Computed values

[DFT-PBEsol] Al4Cu2Co in R-3m: cell parameter a = 2.753 Å, c-axis lattice parameter = 42.51 Å, calculated density = 5.246 g cm⁻³, ⟨d_NN⟩ = 2.508 Å